r2SCAN meta-GGA predicts that orthorhombic CsUTaO<sub>6</sub> [Pnma, #62] (temperature: 300) has a r2SCAN Boltzmann-transport lattice thermal conductivity κ<sub>l</sub> along the best-conducting direction at room temperature of 1.40 W/(m·K), an isotropic average of the lattice thermal conductivity tensor at room temperature without isotopic disorder (phonon Boltzmann equation, r2SCAN meta-GGA) of 1.37 W/(m·K), a r2SCAN BTE 4ph share of heat-carrying phonon scattering at room temperature of 13 % and a r2SCAN BTE mean free path Λ<sub>50</sub> at 50% thermal conductivity accumulation at room temperature of 3.5 nm.
Boltzmann equation in PET-OMat (on a structure that the potential relaxed and DFT didn't) predicts that trigonal YNiF<sub>7</sub> [P312, #149] (temperature: 300) has a phonon MFP at 50% of cumulative κ<sub>L</sub> at room temperature from the Boltzmann transport equation with an MLIP of 12.4 nm.
an independent-particle absorption spectrum (r²SCAN+rVV10, shifted to HSE06's gap) predicts that orthorhombic Na<sub>2</sub>CuAs [Cmcm, #63] has a birefringence at 589 nm of 1.704 and a theoretical absorption onset offset E<sub>onset</sub> − E<sub>g</sub> of 0.34 eV.
r²SCAN+rVV10 gives FeSi-type ZrSb a magnetic moment per atom of 0.0 μ_B/atom.
r2SCAN meta-GGA gives Dy3CuGeS7 [P63] a maximum electromechanical coupling coefficient k_t² of 24.8 %, a d<sub>33</sub>,max of 64.6 pC/N, a largest e<sub>33</sub> over all crystal orientations of 1.76 C/m², a maximum effective transverse piezoelectric coefficient e<sub>31</sub>,f of 1.88 C/m², a largest g<sub>33</sub> over all crystal orientations of 238.3 mV m/N and a maximum energy harvesting figure of merit e<sub>31</sub>,f²/ε of 17.8 GPa.
r2SCAN meta-GGA gives rhombohedral Na<sub>6</sub>As<sub>2</sub>S<sub>7</sub> [R3, #146] a maximum electromechanical coupling coefficient k_t² of 4.1 %, a d<sub>33</sub>,max of 15.5 pC/N, a largest e<sub>33</sub> over all crystal orientations of 0.38 C/m², a maximum effective transverse piezoelectric coefficient e<sub>31</sub>,f of 0.38 C/m², a largest g<sub>33</sub> over all crystal orientations of 170.7 mV m/N and a maximum energy harvesting figure of merit e<sub>31</sub>,f²/ε of 1.7 GPa.
r2SCAN meta-GGA gives rhombohedral Sn<sub>2</sub>Ge<sub>3</sub>O<sub>8</sub> [R-3m, #166] a formation enthalpy of -1.6 eV atom⁻¹.
a learned potential, Reuss's bound at 300 K, on a structure that the potential relaxed and DFT didn't gives cubic MgRh<sub>6</sub>PbB [F-43m, #216] a bulk modulus in the Reuss approximation at room temperature computed with a machine-learned force field of 195.1 GPa.